Computed values

crystal; case; functional; remark; bond cleavage energy at 0 K [eV]
gas-phase bond fission of InFBr2 yielding InFBr + Br; -; CCSD(T)//ωB97X-D3(BJ); not checked against measurements; 3.15
the gas-phase dissociation Et2S → CH3CH2SCH2CH2 + H; parent molecule: diethyl sulfide; PBE0-D3(BJ)//ωB97X-D3(BJ); not checked against measurements; 4.09